DFT results

the reaction RuCl(CO)* → RuCl* + CO* on Al/Ru-terminated RuAl(110); RPBE//rev-vdW-DF2 (remark: this method puts whole depositions too far uphill); energy of reaction with all species adsorbed separately: -0.58 eV
surface reaction CHCHCCHCH_ads → CHCHCCHC_ads + H_ads on single-crystal Ir(100); RPBE//rev-vdW-DF2 (remark: not checked against measurements); energy of reaction with all species adsorbed separately: 0.50 eV
standard-density a-SiO2 network prepared by the bond-switch technique, reaction Si-O + H2 → Si-H + H-O of one molecule with one Si-O bond, one bond selected for low ETS, r = 1.64 Å, CN(attacked Si) = 4 O, CN(leaving O) = 2 Si, θ(Si–O–Si) = 129°; PBE0-D3(BJ) on r²SCAN+rVV10 geometries (remark: the same calculation in r2SCAN+rVV10 missed its lab check on reaction energies; the glass is a bond-switching model); overall reaction energy from the free gas molecule and guest-free glass to the product (negative if downhill): 1.04 eV
the reaction N2O* → N2* + O* on Ru(0001) precovered with 1.3 dmbd per nm², 1.59 nm² cell, dmbd: 2,3-dimethylbutadiene; optB88-vdW//rev-vdW-DF2 (remark: not checked against measurements); energy of reaction with all species adsorbed separately: -2.97 eV
dissociation of COOH* into CO2* and H* on the Si-terminated HfSi(210) surface (lattice parameters b < c < a); RPBE//rev-vdW-DF2 (remark: not checked against measurements); energy of reaction with all species adsorbed separately: -0.71 eV
NH2/NH-terminated a-Si3N4 (4.3 NH2 nm⁻², 4.3 NH nm⁻²), etch step (*N)2Si(OH)2 + H2O(g) → (*N)Si(OH)3 + *NH (H2O breaking the Si-N back bond, with a neighbouring group of the surface as the proton's relay; once the site has reacted with 1 H2O), at the silicon atom that originally has 1.65 and 1.66 Å Si-O bonds and 1.74 and 1.74 Å Si-N bonds, losing the 1.74 Å bond, 1.16 nm² per cell; rev-vdW-DF2//r²SCAN+rVV10 (remark: not checked against measurements; its edge-sharing tetrahedra may be unusually reactive; one patch of a glass that a learned potential made; one site of one small amorphous model; the surface is metastable, as it has a lower form); reaction energy from separated reactants to product: -0.86 eV
reaction Ni(Me-amd)2* → Ni(CH3NC(CH3)NCH2)(Me-amd)* + H* on Ni(111), Me-amd: N,N'-dimethylacetamidinate; rev-vdW-DF2 (remark: this method puts whole depositions too far uphill); energy of reaction with all species adsorbed separately: -0.22 eV
NiAl(110) with 4.3 Br per nm² on the terrace, etch step *NiBr + *Br → NiBr2(g) (the Ni is an adatom, and takes Br from the terrace), 0.92 nm^2 surface supercell; rev-vdW-DF2//r²SCAN+rVV10 (remark: not checked against measurements); E(adsorbed product, lowest form found) − E(reactant state): -0.15 eV
elementary step cyclo[CCCH2CHCCHCHCH]* + O* -> cyclo[CCCHCHCCHCHCH]* + OH* on the Rh(100) surface; RPBE//rev-vdW-DF2 (remark: not checked against measurements); energy of reaction with all species adsorbed separately: 0.01 eV
reaction AlH2(hfac)* → AlH2* + hfac* on Al/Cu-terminated η2-CuAl(001) (axes b < c < a), hfac: hexafluoroacetylacetonate; RPBE//rev-vdW-DF2 (remark: this method puts whole depositions too far uphill); energy of reaction with all species adsorbed separately: 0.61 eV
reaction Al(CH3CH(CH2)CH3)2F* → Al(CH3CH(CH2)CH3)F* + CH3CH(CH2)CH3* on Al-terminated D023-ZrAl3(110); optB88-vdW//rev-vdW-DF2 (remark: this method puts whole depositions too far uphill); energy of reaction with all species adsorbed separately: -0.14 eV
Br-terminated Ge(111) (one Br per surface Ge atom), etch step (*Ge)3GeBr + HF(g) → (*Ge)2GeBrF + *GeH (HF breaking the Ge-Ge back bond), supercell cross-section 1.25 nm²; RPBE//r²SCAN+rVV10 (remark: not checked against measurements; other bonds change too; the product probably lies well above its usual form); reaction energy from separated reactants to product: 2.06 eV
the reaction Ti(N(CH3)2)Cl* → Ti(N(CH3)2)* + Cl* on Si/Ti-terminated Ti5Si3(0001); optB88-vdW//rev-vdW-DF2 (remark: this method puts whole depositions too far uphill; the program warned about an electronic state); energy of reaction with all species adsorbed separately: -0.31 eV
splitting of surface-bound SiHCl3 into surface-bound SiHCl2 and Cl on the Ni/Si-terminated (111) face of NiSi already carrying 2.6 PF3 adsorbates per square nanometer, cell cross-section 1.16 nm^2; r²SCAN+rVV10//rev-vdW-DF2 (remark: not checked against measurements); energy of reaction with all species adsorbed separately: -1.61 eV
vitreous InGaZnO4, reaction Ga-O + CH3OH → Ga-OCH3 + H-O of one molecule with one Ga-O bond, lowest-lying among such bonds considered; rev-vdW-DF2 on r²SCAN+rVV10 geometries (remark: the same calculation in r2SCAN+rVV10 missed its lab check on reaction energies; a learned potential made the glass; the search is unsure in glasses with a metal); overall reaction energy from the free gas molecule and guest-free glass to the product (negative if downhill): 0.36 eV
SiH3Cl* dissociation to SiH3* + Cl* on the (111) face of Si-terminated CoSi2 carrying 1.3 ⁱPr-amd per nm², 1.49 nm² cell, iPr-amd: N,N'-diisopropylacetamidinate; RPBE//rev-vdW-DF2 (remark: not checked against measurements); energy of reaction with all species adsorbed separately: -0.45 eV